Calculated properties

At the harmonic transition-state theory on optB88-vdW//rev-vdW-DF2 level, the reaction SiH2N(CH3)2* → SiHN(CH3)2* + H* on Si-terminated TiSi(210) (axes b < c < a) (remark: the same calculation in rev-vdW-DF2 missed its lab check on barriers) shows a log10 of the forward rate constant in s⁻¹ (200 °C) of 10.2, a log10 of the forward rate constant in s⁻¹ (300 °C) of 10.7, a log10 of the forward rate constant in s⁻¹ (400 °C) of 11.1 and a log10 of the backward rate constant in s⁻¹ (300 °C, per site at unit coverages) of 11.2. According to harmonic transition-state theory on optB88-vdW//rev-vdW-DF2, the surface reaction CH3CH2OH_ads → CH3CHOH_ads + H_ads on single-crystal Ni(111) (remark: the same calculation in rev-vdW-DF2 missed its lab check on barriers) has a log10 of the forward rate constant in s⁻¹ (200 °C) of 5.3, a log10 of the forward rate constant in s⁻¹ (300 °C) of 6.6, a log10 of the forward rate constant in s⁻¹ (400 °C) of 7.6, a log10 of the backward rate constant in s⁻¹ (300 °C, per site at unit coverages) of 7.8 and a log10 of the reaction probability per collision from the gas (300 °C) of -3.7. According to harmonic transition-state theory on optB88-vdW//rev-vdW-DF2, the reaction TaH3(Cp)* → TaH2(Cp)* + H* on N-terminated ε-TaN(10-11) (remark: the same calculation in rev-vdW-DF2 missed its lab check on barriers) has a log10 of the forward rate constant in s⁻¹ (200 °C) of 8.0, a log10 of the forward rate constant in s⁻¹ (300 °C) of 9.0, a log10 of the forward rate constant in s⁻¹ (400 °C) of 9.7 and a log10 of the backward rate constant in s⁻¹ (300 °C, per site at unit coverages) of 4.3. According to harmonic transition-state theory on rev-vdW-DF2, the elementary reaction SiH4* → SiH3* + H* on Si-terminated MoSi2(112) (tetragonal phase) at a preadsorbed Si coverage of 16.9 nm⁻² (simulation cell of 1.24 nm² in the surface plane) (remark: this method missed its lab check on clean surfaces' barriers; the surface itself rearranges; the layer rearranges into a lower form than its reference; the layer has a lower arrangement that the search missed; counts from the reactant's rearranged layer) has a log10 of the forward rate constant in s⁻¹ (200 °C) of 8.0, a log10 of the forward rate constant in s⁻¹ (300 °C) of 8.6, a log10 of the forward rate constant in s⁻¹ (400 °C) of 9.0 and a log10 of the backward rate constant in s⁻¹ (300 °C, per site at unit coverages) of -1.7.